Calculated properties

- CuAtO4H (Pnma, no. 62): r2SCAN+U sizes of spin moments (with spin-orbit coupling, Cu) 0.71 μB
- K3BAs2 (C2/c): r2SCAN+rVV10 elastic constant (C44) 11.1 GPa, elastic constant (C55) 13.6 GPa, elastic constant (C66) 6.5 GPa, elastic constant (C15) -10.2 GPa, elastic constant (C25) 0.9 GPa, elastic constant (C35) 1.7 GPa
- La4PTeSe2 (P2/m, no. 10): r2SCAN+rVV10 elastic constant (C44) 58.4 GPa, elastic constant (C55) 56.2 GPa, elastic constant (C66) 40.9 GPa, elastic constant (C15) -24.6 GPa, elastic constant (C25) 25.2 GPa, elastic constant (C35) 1.1 GPa
- URbCl4 (C2/c, no. 15): r2SCAN+U sizes of spin moments (with spin-orbit coupling, U) 2.51 μB, net spin moment (with spin-orbit coupling) 2.91 μB per formula unit
- ThCaK2Se4 (P2/m, no. 10): r2SCAN+rVV10 electron mass (along b) 0.54 m_e, electron mass (along [101]) 0.66 m_e, electron mass (at 4° from [10−1]) 3.9 m_e
- TmPt2B (P6222): r²SCAN permittivity at 633 nm (ε1) 5.9, permittivity at 633 nm (ε2) 17
- EuCrOsO6 (P-31c): r²SCAN formation energy -2.09 eV per atom
- RhVNb2 (P4_2/mmc, no. 131): r²SCAN calculated band gap 0.00 eV
- K2CuBr2Cl2 (Cmmm): r2SCAN+rVV10 shifted to the HSE06 gap refractive index at 589 nm (along a) 2.05, refractive index at 589 nm (along b) 1.99, refractive index at 589 nm (along c) 1.61
- Ta2La3P2N4 (I4/mmm, no. 139): r²SCAN volume 17.4 Å³ per atom
- NbHf4ScSi4 (P4/m, no. 83): r²SCAN bulk modulus 148 GPa
- Zr5Ge2As2 (Cmce): r²SCAN states at the Fermi level per eV per atom of its element (Zr 4d) 0.44, states at the Fermi level per eV per atom of its element (Ge 4s) 0.006, states at the Fermi level per eV per atom of its element (Ge 4p) 0.061, states at the Fermi level per eV per atom of its element (As 4s) 0.003, states at the Fermi level per eV per atom of its element (As 4p) 0.051